Simulation summary

1. tetragonal CsAgCl3 in I4/mmm, neutral Ag vacancy (V_Ag) (6-fold site), 40 atoms per supercell, pure elements as reference: GGA-PBEsol ΔEf 1.4 eV
2. orthorhombic Cs3ReO5 in Cmcm, neutral O vacancy (V_O) (site 1 of 3), 36 atoms per supercell, pure elements as reference: HSE ΔEf 3.0 eV